1. Zn₄S₂SeTe (space group Pm), +0.8% axial strain in the [100] direction: HSE calculated VBM–CBM gap 1.9 eV
2. LaYGaZn (space group F4̄3m): PBEsol+SOC formation energy per atom -0.5 eV atom⁻¹
3. LaTlOSe2 (space group Aem2): HSE (remark: doubtful) reciprocal of the direction-averaged inverse hole effective mass 0.978 mₑ
4. YMn2Sn2 (space group Fmmm): PBEsol+DMFT largest local d moment surviving at long times in the paramagnet 3.556 μ_B, max. instantaneous d moment 3.692 μ_B
5. ZrAuCu (space group P6̄m2): GGA-PBEsol bulk modulus B_0 151 GPa
6. BaPdCuGa (space group R3m), -3% equibiaxial strain in (0001): rev-vdW-DF2 electronic DOS in a window of about ±0.2 eV centered on the Fermi energy 0.607 states/eV per atom, average v_F 5.226 10⁵ m/s, mean biaxial stress (tension positive) -4.115 GPa
7. Li₂BaTiO₄ (space group I4̄2m): SevenNet-l3i5 (machine-learned potential) lowest Γ-point phonon frequency excluding acoustic modes (imaginary reported as negative) 131.9 cm-1
8. alpha-molybdenum ditelluride, [112̄0]–[0001] shear strain: +3.6%: r2SCAN+rVV10 strain energy E_s 1.857 meV atom⁻¹, shear stress σ_s 0.624 GPa